DFT results

HSEsol gives rhombohedral AlGa3O8Zn2 in R-3m, no. 166 a calculated band-gap energy of 4.6 eV.